* ZrTaB4 (space group No. 71): r²SCAN dimensionless electron–phonon coupling λel-ph 0.407, electronic mean free path at T = 300 K 13.45 nm
* In3GaAsSb3 (space group No. 6): r²SCAN volume per atom 32 Å³/atom
* K2AlH5 (space group P4/mmm): BLYP theoretical minimum direct band gap 2.913 eV
* CsSrIrH6 (space group No. 216): PET-OMat-S+D3(BJ) (machine-learned potential) G_VRH 7.55 GPa, Young's modulus (Voigt–Reuss–Hill average) 20.99 GPa, C11 53.31 GPa, C12 21.18 GPa, C44 4.31 GPa, Poisson's ratio (Voigt–Reuss–Hill average) 0.390
* ZnSe (space group No. 186): DD-r2SCANH theoretical electronic band gap 2.8 eV; vs experiment: ZnSe (phase not stated): band gap = 2.78 eV (105 K, E0 gap, from fit to two-LO-phonon resonance, agrees with luminescence, resonance Raman scattering)
* MgGdSc2Pt2 (space group C2/m): HSE12s theoretical electronic band gap 0.0 eV
* SrAl2S4 (space group No. 97), -1.6% biaxial strain in the (110) plane: GGA-PBEsol lowest optical phonon frequency at Γ (imaginary shown as negative) 60.42 cm-1, ⟨ε∞⟩ 4.914, static refractive index n(0) averaged over directions 2.217
* ZrScFePd (space group I4/mmm): PET-OMat-S (machine-learned potential) G_VRH 44.97 GPa, Young's modulus (Voigt–Reuss–Hill average) 120.1 GPa, Γ-point frequency of the computational cell's topmost phonon branch 259.6 cm-1, mixing energy relative to Zr2FePd and Sc2FePd in the P4/mmm structure -21.14 meV per atom, Poisson's ratio (Voigt–Reuss–Hill average) 0.335, polycrystalline longitudinal elastic wave velocity vl 4.980 km/s
* WVSiGe3 (space group No. 8): HISS+SOC theoretical electronic band gap 0.0 eV
* Li2ZnSiS2Se2 (space group No. 5): r²SCAN theoretical electronic band gap 2.7 eV
* LiInO2 (space group No. 156): GGA-PBEsol mass density 5.414 g/cc, mean nearest-neighbour (NN) spacing 1.999 angstrom, unit cell dimension a 3.222 angstrom, lattice parameter c 5.244 angstrom, mean distance between the indium site and the 6 closest atoms 2.202 angstrom
* Ba2LaRuO6 (space group No. 148), -1% uniaxial strain along [0001]: GGA-PBEsol (remark: not the ground state) lowest optical phonon frequency at Γ (imaginary shown as negative) 58.89 cm-1
* AlVO4 (space group No. 13): SevenNet-l3i5 (machine-learned potential) volume per atom 9 Å³/atom
* CdCo2P2 (space group No. 139), +0.75% biaxial strain in the (100) plane: GGA-PBEsol DOS within ~0.2 eV of EF 0.611 states/eV per atom, elastic strain energy 1.182 meV per atom, average in-plane normal stress (+ tensile, − compressive) 1.940 GPa
* InAl2P2As (space group No. 44): r²SCAN (remark: doubtful) orientationally averaged effective hole mass (harmonic average) 0.536 m0
* Cu6AlGa (space group No. 187): r2SCAN+SOC volume per atom 12 Å³/atom